First-principles data

amorphous SiO2 with 4.1 OH per nm², reaction O-H* + O-B(OiPr)2* → (O)2B(OiPr)* + iPrOH (later ligand exchange; following O-H* + B(OiPr)3 → O-B(OiPr)2* + iPrOH; the grafted B is bonded to one O of the surface), 1.45 nm² cell / transition-state theory on HSE06-D3(BJ)//r2SCAN+rVV10 with a ωB97M-V cluster correction (remark: r2SCAN+rVV10 missed its lab check on barriers; one patch of a glass that a learned potential made) / log10 of the barrier-crossing rate constant (k in s⁻¹) at 100 °C -0.2 / log10 of the barrier-crossing rate constant (k in s⁻¹) at 200 °C 2.4 / log10 of the barrier-crossing rate constant (k in s⁻¹) at 300 °C 4.1 / log10 of the barrier-crossing rate constant (k in s⁻¹) at 400 °C 5.3